Calculated properties

According to rSCAN, Ga-site Pb (site 1 of 4) in triclinic BGa4InP6 (P1, No. 1) (1 out of 8) has a theoretical HOMO-LUMO gap of 0.000 eV.
According to HSE12s, the (110) face of orthorhombic CdHg2Se4Sn (Pmn21, No. 31) (slab thickness = 11.4 Å) has an ionization energy of 5.4 eV.
According to HSE06, tetragonal AuPt5 (P4/mmm, No. 123) has a DOS within ~0.2 eV of E_F of 0.996 states/eV per atom.
According to PBEsol, the (110) surface of RuIrO4 (I41md) (4.5 Å film) has a work function φ of 5.7 eV.
At the r2SCAN level, the (001) surface of La2PtPd2 (Immm) (4.0 Å film) shows an average distance from each atom to its closest neighbor of 2.921 Å, a film thickness measured between the outermost atomic centers of 3.230 Å and a minimum distance between any two atoms of 2.853 Å.
At the PBEsol level, MgYLuNi9 (R3m) shows an elastic stiffness c13 of 98.42 GPa, an elastic stiffness c33 of 279.7 GPa, an elastic stiffness c44 of 67.66 GPa, a maximum phonon frequency at Γ (simulation cell) of 335.1 1/cm, a largest local magnetic moment (spin contribution) of 0.213 μB and a mixing enthalpy with respect to R3m MgY2Ni9 and R3m MgLu2Ni9 of -6.918 meV atom⁻¹.
According to N12, Nb8B4Sn2SeS (Imm2) (remark: doubtful: it includes the strain energy of another functional's geometry) has an E_f of -0.8 eV atom⁻¹.
At the r²SCAN+D4 level, neutral interstitial Cu in monoclinic Al2Ga6N5P3 (Cm, No. 8) (supercell size: 32 atoms, reference: pure elements) (remark: doubtful: it includes the strain energy of another functional's geometry) shows a defect formation enthalpy ΔH_f of 2.8 eV.
At the PBEsol level, tetragonal Ag4CdSc5 (P4/mmm, No. 123) shows a volume of 20 Å^3/atom.
According to HSE06, the (11-20) face of trigonal As2Cu2U (P-3m1, No. 164) (slab thickness = 4.0 Å) has an ionization energy of 4.1 eV.
At the r2SCAN level, a substitutional Ge impurity in bcc elemental iron (Im-3m, No. 229) (1 out of 32) (remark: doubtful: it includes the strain energy of another functional's geometry) shows a substitutional energy of -0.8 eV.
According to PBEsol, rhombohedral Se2Y3 (R-3c, No. 167) has a lowest zone-centre optic mode frequency (negative when imaginary) of 50.56 1/cm.
According to rSCAN, monoclinic Al2In2Se3Te (Pm, No. 6) (remark: doubtful: it includes the strain energy of another functional's geometry) has an E_f of -0.7 eV atom⁻¹.
At the HSE06 level, O-site Cl (site 2 of 2) in a sheet of Br2CoO3Sb2 (1 out of 12) (remark: not the ground state) shows a theoretical largest spacing between adjacent energy levels near the Fermi level of 2.862 eV, a theoretical HOMO-LUMO gap of 0.142 eV, a cell spin magnetic moment of 11 μB and a largest local magnetic moment (spin contribution) of 2.634 μB.
At the LC-ωPBE level, orthorhombic Ga2GeMgN4 (Amm2, No. 38) shows a threshold energy for strong absorption (10 per micrometer) of 7.906 eV, a reflectance R at λ = 589 nm of 8.933 %, a refractive index at 589 nm of 1.853, a 589 nm extinction coefficient of 0.000, a refractive index at 193 nm of 2.029 and a 193 nm extinction coefficient of 0.000.
According to r2SCAN, the (010) face of orthorhombic HfO8TiV2 (Cmmm, No. 65) (slab thickness = 9.9 Å) has a surface energy per unit area of 0.8 J/m².
At the PBEsol level, As-site Pb (site 2 of 2) in monoclinic As2Nb3P2Ta (C2, No. 5) (1 out of 8) shows a DOS within ~0.4 eV of E_F of 0.363 states/eV per atom.
According to PET-OMat-S (machine-learned potential), a neutral W monovacancy (next to 2 Ge and 8 Si) in orthorhombic GeMoSi7W3 (Imm2, No. 44) (supercell size: 36 atoms, reference: pure elements) has a defect formation enthalpy ΔH_f of 3.0 eV.
At the r²SCAN+D3(BJ)+SOC level, orthorhombic CdMgTe3Zn (Imm2, No. 44) (remark: doubtful: it includes the strain energy of another functional's geometry) shows an E_f of -0.7 eV atom⁻¹.
At the HSEsol level, Sn-site Si in NiAs-type AuSn (with 12.5% silicon) shows a DOS within ~0.4 eV of E_F of 0.302 states/eV per atom.
At the HSE06 level, a neutral H interstitial in RbBeCl3 (C2/m) (30-atom cell) (remark: doubtful) shows a largest local magnetic moment (spin contribution) of 0.774 μB.
At the PBEsol level, the (010) face of monoclinic F6Ge2Pb (C2/m, No. 12) (slab thickness = 13.9 Å) shows an electron affinity (EA) of 2.5 eV.
At the HSE06 level, the (001) surface of Ir2In5 (C2/c) (7.6 Å film) shows a theoretical energy band gap of 0.0 eV.
According to DD-r²SCANH, Na-site Hg in monoclinic CsKNa2Te2 (C2/m, No. 12) (1 out of 8) has a theoretical largest spacing between adjacent energy levels near the Fermi level of 1.316 eV and a theoretical HOMO-LUMO gap of 0.000 eV.
At the PBEsol level, the (001) surface of ScFe4Si2 (P42/mnm) (3.7 Å film) shows a net magnetic moment μ of 1.2 Bohr magnetons per atom.
According to vdW-DF, tetragonal ordered Ba0.5Sr1.5Zn (P4mm, No. 99) (remark: doubtful: it includes the strain energy of another functional's geometry) has an E_f of -0.1 eV atom⁻¹.
At the EAM (force field) level, orthorhombic Co3Ni3PdPt (Fmmm, No. 69) shows an aggregate shear-wave velocity V_S of 2.302 km/s and a Debye temperature derived from elastic moduli of 338.0 K.
At the r²SCAN+D3(BJ) level, hexagonal AgIn3 (P-6m2, No. 187) shows a theoretical energy band gap of 0.0 eV.
According to HISS, a neutral Se monovacancy (site 4 of 5) in trigonal SSe5Sn2Ta (P3m1, No. 156) (supercell size: 36 atoms) has a DOS within ~0.4 eV of E_F of 0.202 states/eV per atom.
At the r2SCAN level, a neutral Sb-on-In antisite defect (next to 4 As) in trigonal Al4As3In2Sb3 (P3m1, No. 156) (supercell size: 48 atoms) shows a theoretical HOMO-LUMO gap of 0.000 eV.
At the HSE06 level, the (110) face of tetragonal Al3Cu4W (P4/mmm, No. 123) (slab thickness = 7.8 Å) shows a DOS within ~0.2 eV of E_F of 0.201 states/eV per atom.
At the HSE06 level, the (001) surface of HfNb2Ge (Cmcm) (8.1 Å film) (remark: doubtful: it includes the strain energy of another functional's geometry) shows a surface energy per unit area of 2.4 J/m².